Formula	Space group	System	Theory	Remark	Result	experiment
AuLaPdSn2	P-1, No. 2	La_Pd^0, 30-atom host supercell	r2SCAN meta-GGA	-	average DOS within approximately ±0.4 eV of the Fermi level 0.423 states/eV per atom	-
Ag2Cu3 (100)	P4/mmm, No. 123	9.8 Å slab	r2SCAN meta-GGA	-	specific surface energy 1.39 J m-2	-
Ag2BiSbSe4 (110)	Imma, No. 74	5.7 Å slab	HSE12s	-	electron affinity 3.35 eV	-
Cu3SiTi2 (10-10)	P63/mmc, No. 194	4.2 Å slab	HSEsol	doubtful: it includes the strain energy of another functional's geometry	specific surface energy 2.11 J m-2	-
Al2C3N3Ti8	P3m1, No. 156	-	r2SCAN meta-GGA	-	lattice constant a 3.027 Å; c 23.47 Å	-
Bi2Sb4SeTe8	-	2D slab	r2SCAN meta-GGA	doubtful	ionization potential (IP) 5.24 eV	-
Ba3CaO4	Pm-3m, No. 221	-	SCAN+rVV10	-	formation energy from the elements -2.87 eV atom⁻¹	-
Hf2N2NbTa	P4mm, No. 99	-	MACE-MPA-0 (machine-learned potential)	-	ΔE_mix vs. P4/nmm HfNbN and P4/nmm HfTaN 2.932 meV/atom	-
MnNi5	Fmmm, No. 69	-	r2SCAN meta-GGA	doubtful	average DOS within approximately ±0.4 eV of the Fermi level 1.017 states/eV per atom; degree of spin polarisation around E_F -66.21 %; largest atomic spin magnetic moment 3.660 μ_B	-
silica	C2/m, No. 12	As_O (site 8 of 8), 1 out of 24	HSE06 hybrid DFT	-	calculated widest DOS gap near the Fermi level E_F 2.653 eV; calculated E_LUMO − E_HOMO 2.653 eV; M_tot per cell 1 μ_B; largest atomic spin magnetic moment 0.414 μ_B	undoped SiO2 (phase not stated): band gap 8.6 eV
MnTe2	P-3m1	-	r²SCAN+rVV10	-	minimum optical phonon frequency ω_min at the Γ point (imaginary modes negative) 83.09 1/cm	-
Sc5ZrRh4	P4/mmm	Ti substituting for Sc (site 1 of 3), 1 in 20	r2SCAN meta-GGA	-	substitutional energy 0.67 eV	-
HgMg2S4Zn	I-42m, No. 121	-	r2SCAN meta-GGA	-	second-order elastic constant C44 31.68 GPa; Hill-averaged Poisson ratio 0.345; polycrystalline longitudinal sound velocity 4.785 km s⁻¹; transverse acoustic velocity v_T in polycrystalline form 2.330 km s⁻¹; θ_D from the mean sound velocity 275.6 K	-
Ag2MnS4Sn	I-42m, No. 121	Co_Ag, 1 out of 8	r2SCAN meta-GGA	-	substitutional energy 0.38 eV	-
CoGe2	I4/mcm	(101) surface, 7.5 Å film	r2SCAN meta-GGA	-	average DOS within approximately ±0.2 eV of the Fermi level 0.543 states/eV per atom	-
Sb6Sc5Zr (010)	C2/m, No. 12	12.3 Å slab	DFT (PBEsol)	-	average DOS within approximately ±0.2 eV of the Fermi level 0.400 states/eV per atom	-